We ran mBJ on RbAlSe₂O₈ (P3̄m1) (external pressure of 16 GPa) and found that its effective mass of electrons is 0.63 m_e.

When C₁₀H₂F₄O₂Se (P1̄) is calculated with r²SCAN+D3(BJ), the effective mass of electrons is 1.08 m_e.

We ran HSE06 hybrid DFT on IrAgS₄ (P2/m) and found that its calculated VBM–CBM gap is 0.6 eV.

We ran HSE06 hybrid DFT on In₃Ga₄P₆As (R3m) and found that its cell length a is 4.015 Å, its unit cell dimension c is 69.12 Å, its calculated density is 4.563 g/cc, its average nearest-neighbor distance ⟨d_NN⟩ is 2.424 Å, its smallest first-neighbour distance of gallium is 2.361 Å and its largest Ga–ligand distance in the first coordination shell is 2.460 Å.

We ran MACE-MPA-0 (machine-learned potential) on CdSnCu₂O₄ (Pmm2) and found that its ΔE_f is -0.8 eV atom⁻¹.

When Fe₃InSn₂ (P6/mmm) (external pressure of 8 GPa) is calculated with r2SCAN meta-GGA, the net magnetization is 0.0 μB per atom.

We ran r2SCAN meta-GGA on Cs₂AuBi (Cmcm) and found that its hole conductivity effective mass (directional harmonic mean) is 1.356 m_e.

We ran rVV10 on C₂H₈N₂ (P2₁/c) (external pressure of 3 GPa) and found that its calculated VBM–CBM gap is 4.4 eV.

We ran r2SCAN meta-GGA on SrMoPO₂ (P4/mmm) (external pressure of 4 GPa) and found that its calculated VBM–CBM gap is 0.0 eV.

When Pb₂FeTaO₆ (P4/mmm) is calculated with r²SCAN+SOC (remark: not the ground state), the calculated VBM–CBM gap is 0.0 eV.

We ran AM05 on PtCu₃Al₆ (P3m1) (ε_biax = +1.2% in the (0001) plane) and found that its D(E) averaged from about 0.2 eV below to about 0.2 eV above E_F is 0.287 states/eV per atom.

When C₆H₁₁NO₂ (P1̄) (+1.5% uniaxial deformation along [010]) is calculated with r²SCAN+D3(BJ)-ATM (remark: doubtful: a label or description may not fit the structure that was computed), the effective mass of electrons is 2.38 m_e.

We ran optPBE-vdW on YCrFeCoC (Pmmm) (remark: doubtful: it includes the strain energy of another functional's geometry) and found that its ΔE_f is 0.0 eV atom⁻¹.

When C6H9BF3NO (P21/c) is calculated with HSE06+D3(BJ), the calculated VBM–CBM gap is 5.0 eV.

Measurements on LaAlO3 (R-3c) find a band gap of 5.6 eV (perovskite). We ran SCAN on rhombohedral LaAlO3 (R-3c) and found that its calculated E_g (direct) is 4.524 eV.

We ran PET-MAD-S 1.6 (machine-learned potential) on Pt₅CuP (P4/mmm) (-2.4% uniaxial deformation along [100]) and found that its strain energy E_s is 4.245 meV/atom and its σ_uniaxial (tensile > 0) is -3.785 GPa.